Compound; Symmetry; System; lab value; Functional; Remark; Result
Hf5CN4; Immm; neutral Hf vacancy (site 2 of 3), 30-atom cell, from the pure elements; -; PET-MAD-S 1.6 (machine-learned potential); -; defect formation enthalpy ΔHf 3.3 eV
CaF₂; -; (111)-oriented film, about 9 Å thick; -; hybrid DFT (HSE06); -; calculated VBM–CBM gap 8.6 eV
Ge₂BiSb₃Te₈; Cm; -; -; rev-vdW-DF2; -; ΔHf -0.1 eV per atom
Zn₄CdMgO₆; P3m1; -; -; DFT (PBE); -; hole effective mass (harmonic mean over directions) 0.462 m0
(101̄0) ordered Sn₀.₅Ge₀.₅ surface; P6₃mc; 11.2 Å film, hydrogen-capped; -; r2SCAN+D3(BJ); -; ionization potential (IP) 4.5 eV
Fe3Co5Pt2; P4/mmm; Ga substituting for Fe (site 1 of 2), 8.33% Ga; -; DFT (r2SCAN); -; "electronic DOS in a window of about ±0.4 eV centered on the Fermi energy 0.538 states/eV per atom; electron spin polarization in an energy window around EF -52.82 %; net magnetic moment of the simulation cell (spin only) 72.42 μB; maximum atom-resolved spin moment 3.056 μB"
Ga₂IrLi; -; (110)-oriented film, about 8 Å thick; -; r2SCAN+rVV10; -; electronic DOS in a window of about ±0.2 eV centered on the Fermi energy 0.380 states/eV per atom
(112̄0) ordered HgSe₀.₅Te₀.₅ surface; P3m1; 4.4 Å film; -; RPBE+D3(BJ); -; electron affinity χ 3.1 eV
ordered Si₁.₅Ge₀.₅C; P2₁; substitutional nitrogen impurity at the carbon site (N_{C}) (site 1 of 2), 1 in 8; -; DFT (PBE); doubtful: it includes the strain energy of another functional's geometry; substitution energy -0.3 eV
BC8 Ge; -; gallium on a lattice site (Ga_{Ge}), 1 in 32; -; DFT (LDA); -; electronic DOS in a window of about ±0.4 eV centered on the Fermi energy 0.177 states/eV per atom
(1 1 0) Heusler InCo₂Fe surface; Fm3̄m; 6.2 Å film; -; DFT (PBEsol); -; magnetic moment per atom 1.3 μB/atom
(1 0 0) AlGa₂AsSb₂ surface; Imm2; 8.6 Å film; -; DFT (PBE); -; ionization potential (IP) 4.7 eV
TaZrS4; P2/m; -; -; DFT (PBEsol); -; electronic DOS in a window of about ±0.4 eV centered on the Fermi energy 0.348 states/eV per atom
Al₃Co; P4/mmm; -; -; DFT (PBE); -; calculated VBM–CBM gap 0.0 eV
ordered AlAs₀.₅P₀.₅; P3m1; neutral aluminum-site vacancy (V_{Al}) (next to 1 As and 3 P), 32-atom cell, from the pure elements; -; PET-OMat-S (machine-learned potential); -; defect formation enthalpy ΔHf 4.5 eV
ordered NaCl₀.₈Br₀.₂; R3̄m; -; -; DFT (PBEsol); -; "unit-cell parameter a 4.000 Å; unit-cell edge length c 49.00 Å"
(1 0 0) ThCr2Si2-type Pd₂BaAs₂ surface; -; 9.0 Å film; -; DFT (PBE); -; "mean distance to the closest neighbouring atom 2.668 Å; slab thickness between the outermost nuclei 7.105 Å; closest atom–atom distance 2.519 Å"
Sn₄ZnMgCd₂O₁₂; R3; -; -; MACE-MPA-0 (machine-learned potential); -; "shear modulus (VRH average) 45.93 GPa; Hill Young's modulus EH 123.6 GPa; second-order elastic constant C11 253.9 GPa; second-order elastic constant C12 123.8 GPa; second-order elastic constant C13 77.43 GPa; second-order elastic constant C33 175.2 GPa"
InBiMnTe₄; R3m; two-dimensional crystal, 1 layer; -; DFT (LDA); -; magnetic moment per atom 0.7 μB/atom
SrInAl2Sb; P3m1; (11-20) surface, 9.0 Å film; -; DFT (PBEsol); -; "mean distance to the closest neighbouring atom 2.872 Å; slab thickness between the outermost nuclei 7.133 Å; closest atom–atom distance 2.743 Å"
(0001) hcp In surface; -; 15.8 Å film; In (I4/mmm): mean surface energy = 0.6 J/m²; DFT (LDA); doubtful: it includes the strain energy of another functional's geometry; surface energy σ 0.5 J/m^2
(1 0 0) theta-Al₂O₃ surface; C2/m; 22.9 Å film; Al2O3 (phase not stated): mean surface energy = 0.905 J/m² (face); DFT (PBE); doubtful: it includes the strain energy of another functional's geometry; surface energy σ 0.7 J/m^2
ordered MoS₀.₅Se₁.₅; Pmn2₁; two-dimensional crystal, 1 layer; -; PET-MAD-S 1.6+D3(BJ) (machine-learned potential); -; ΔHf -0.7 eV per atom
Li₃NaC₂O₆; C2/m; -; -; DFT (PBE); -; volume 12 Å^3/atom